Formula	Symmetry	System	lab value	Theory	Remark	Result
elemental gallium-III	-	(110)-oriented surface, film thickness 18.0 Å	Ga (Cmce): mean surface energy = 0.77 J/m² (293 K)	PBEsol+D3	doubtful: it includes the strain energy of another functional's geometry	γ$_{surf}$ 0.91 J/m^2
ZrP$_2$S$_6$	P4$_2$/m	lead incorporated on the phosphorus sublattice, 1 in every 8 substituted	-	r2SCAN+rVV10	-	net magnetic moment of the simulation cell (spin only) 1 μ_B; highest spin magnetic moment among all atomic sites 0.360 μ_B
potassium difluorodioxoiodate (KIO$_2$F$_2$)	Pca2$_1$	(100)-oriented surface, film thickness 12.4 Å	-	r2SCAN	-	γ$_{surf}$ 0.26 J/m^2
FeCo2Pt5Ni2	P2/m	(110) surface, 6.9 Å film	-	HSE06	-	theoretical E$_g$ 0.00 eV